amorphous 1:4:1 indium-gallium-zinc oxide, O atom (bonded to 2 Ga and 1 Zn; 2.89 Å from the defect) at an O vacancy holding one H (charge +1; as H on metal; the missing O was bonded to 1 In, 2 Ga and 1 Zn; nearest metals Ga at 1.8 Å, Zn at 2.1 Å, Ga at 2.3 Å, In at 2.4 Å and Ga at 3.5 Å) / LAK on r²SCAN geometries (remark: such values missed their lab check; a learned potential made the glass) / nuclear quadrupole coupling constant C_Q of ¹⁷O 4.97 MHz
free-standing (110) slab of monoclinic (P21/c) HfO<sub>2</sub> with 8 cation layers, adsorbate density 3 HCl/38 Å² on each face / one-shot HSE06 on r²SCAN+rVV10 orbitals and geometries (remark: not checked against measurements; sensitive to the arrangement of H; the k-mesh can miss a band edge) / mean IE of the two faces 8.80 eV / E<sub>ea</sub> averaged over the two sides 3.59 eV
interstitial-type H defect near the interface of an orthorhombic Hf<sub>0.5</sub>Zr<sub>0.5</sub>O<sub>2</sub>(100) layer on non-crystalline Al<sub>2</sub>O<sub>3</sub>, 0.9 Å into the orthorhombic Hf0.5Zr0.5O2 from interface 2, bonded to 1 O at charge +1, bonded to 1 Al + 1 Hf + 1 Zr at charge -1, Fermi level at the VBM of orthorhombic Hf0.5Zr0.5O2, against H2 molecules / HSE06 hybrid DFT (remark: one site in one model; not checked against measurements) / E^f (q = +1) -2.74 eV / E^f (q = -1) 4.73 eV
clean GaAs(001) β2(2×4), reaction Zn(C2H5)2(g) → ZnC2H5* + C2H5* (dissociative adsorption) at the two atoms of one dimer (bare As and bare As), top-layer dimer, 2.55 nm² cell / rev-vdW-DF2//r²SCAN+rVV10 (remark: r2SCAN+rVV10 missed its lab check on barriers) / forward reaction barrier from the adsorbed state 1.22 eV / saddle-point energy relative to the separated reactants 0.69 eV / ΔE‡_rev 1.68 eV / overall energy barrier (largest rise from any state to a later one) 1.22 eV